1. Ba2Yb(BO3)2Cl (P21/m): r²SCAN electrons per atom (filled shells, Ba 5p) 5.9, band centre from the valence band top (filled shells, Ba 5p) -10.99 eV, electrons per atom (filled shells, Yb 5d) 1.2, band centre from the valence band top (filled shells, Yb 5d) -3.57 eV, electrons per atom (filled shells, Yb 4f) 13, band centre from the valence band top (filled shells, Yb 4f) -1.27 eV
2. RbB3O5 (P212121): r²SCAN electrons per atom (filled shells, Rb 4p) 6.0, band centre from the valence band top (filled shells, Rb 4p) -8.31 eV, electrons per atom (filled shells, B 2p) 1.1, band centre from the valence band top (filled shells, B 2p) -4.91 eV, electrons per atom (filled shells, O 2p) 4.9, band centre from the valence band top (filled shells, O 2p) -2.83 eV
3. LaPd2 (Cmcm): r²SCAN electrons per atom (filled shells, La 5d) 2.0, band centre from the Fermi level (filled shells, La 5d) -2.65 eV, electrons per atom (filled shells, La 4f) 0.2, band centre from the Fermi level (filled shells, La 4f) -2.50 eV, electrons per atom (filled shells, Pd 4d) 9.3, band centre from the Fermi level (filled shells, Pd 4d) -3.09 eV
4. YMn₂Pd₉ (P4/mmm, #123): r²SCAN electrons per atom (filled shells, Y 4d) 2.0, band centre from the Fermi level (filled shells, Y 4d) -2.88 eV, electrons per atom (filled shells, Mn 3d) 5.4, band centre from the Fermi level (filled shells, Mn 3d) -2.95 eV, electrons per atom (filled shells, Pd 4d) 9.4, band centre from the Fermi level (filled shells, Pd 4d) -2.63 eV
5. RbScAu₂Sb₂ (P-3m1, #164): r2SCAN+rVV10 electrons per atom (filled shells, Rb 4p) 6.0, band centre from the Fermi level (filled shells, Rb 4p) -12.30 eV, electrons per atom (filled shells, Sc 3d) 1.8, band centre from the Fermi level (filled shells, Sc 3d) -2.65 eV, electrons per atom (filled shells, Au 5d) 9.7, band centre from the Fermi level (filled shells, Au 5d) -5.22 eV
6. C₇H₈Cl₃N (P2₁/c, #14): r2SCAN+rVV10 electrons per atom (filled shells, Cl 3p) 5.3, band centre from the valence band top (filled shells, Cl 3p) -1.49 eV
7. NbCrPd₆ (P4/mmm, #123): r²SCAN electrons per atom (filled shells, Nb 4d) 3.9, band centre from the Fermi level (filled shells, Nb 4d) -3.31 eV, electrons per atom (filled shells, Cr 3d) 4.8, band centre from the Fermi level (filled shells, Cr 3d) -1.51 eV, electrons per atom (filled shells, Pd 4d) 9.3, band centre from the Fermi level (filled shells, Pd 4d) -3.11 eV
8. Li₆Ge₂O₇ (P2₁/c, #14): r²SCAN electrons per atom (filled shells, Ge 4s) 0.5, band centre from the valence band top (filled shells, Ge 4s) -6.23 eV, electrons per atom (filled shells, Ge 4p) 1.0, band centre from the valence band top (filled shells, Ge 4p) -3.32 eV, electrons per atom (filled shells, O 2p) 5.2, band centre from the valence band top (filled shells, O 2p) -1.63 eV
9. Bi₃GaO₆ (Cmc2₁, #36): r²SCAN electrons per atom (filled shells, Bi 6s) 1.8, band centre from the valence band top (filled shells, Bi 6s) -8.11 eV, electrons per atom (filled shells, Bi 6p) 1.3, band centre from the valence band top (filled shells, Bi 6p) -3.56 eV, electrons per atom (filled shells, Ga 4s) 0.5, band centre from the valence band top (filled shells, Ga 4s) -5.48 eV
10. Ni₁₄CuIn (Amm2, #38): r²SCAN electrons per atom (filled shells, Ni 3d) 8.8, band centre from the Fermi level (filled shells, Ni 3d) -2.18 eV, electrons per atom (filled shells, Cu 3d) 9.7, band centre from the Fermi level (filled shells, Cu 3d) -3.23 eV, electrons per atom (filled shells, In 5s) 1.3, band centre from the Fermi level (filled shells, In 5s) -7.43 eV
11. Mg2Rh5SiB2 (P4/mbm): r²SCAN electrons per atom (filled shells, Rh 4d) 8.4, band centre from the Fermi level (filled shells, Rh 4d) -3.29 eV, electrons per atom (filled shells, Si 3p) 2.8, band centre from the Fermi level (filled shells, Si 3p) -4.66 eV, electrons per atom (filled shells, B 2p) 2.5, band centre from the Fermi level (filled shells, B 2p) -4.85 eV
12. Cu₄NiSe₄ (I-42m, #121): r²SCAN electrons per atom (filled shells, Cu 3d) 9.6, band centre from the Fermi level (filled shells, Cu 3d) -2.66 eV, electrons per atom (filled shells, Ni 3d) 8.8, band centre from the Fermi level (filled shells, Ni 3d) -1.98 eV, electrons per atom (filled shells, Se 4p) 4.8, band centre from the Fermi level (filled shells, Se 4p) -3.86 eV